Computed values

Task: estimate the PBEsol ΔSCF on r2SCAN geometries result for substitutional Nb on the Hf site paired with interstitial F in baddeleyite-type hafnium oxide (charge 0, atom: Nb with 7 O at 1.90 to 2.26 Å, part of the defect) (remark: such values missed their lab check, which had only other elements).
Answer: ΔE_B(Nb 3d) relative to Nb_Hf (q = +1) -0.30 eV

Q: What does r2SCAN ΔSCF give for Ge on Zr's site next to Nb on Zr's site in monoclinic ZrO2 (P21/c) (charge +1, atom: Nb with 7 O at 1.92 to 2.32 Å, part of the defect) (remark: such values missed their lab check, which had only other elements)?
A: The ΔE_B(Nb 3d) relative to Nb_Zr (q = +1) is -0.23 eV, the initial-state contribution to the Nb 3d core-level shift relative to substitutional Nb on the Zr site in charge state +1 is -0.25 eV and the final-state contribution to the Nb 3d core-level shift relative to Nb on the Zr site in charge state +1 is 0.02 eV.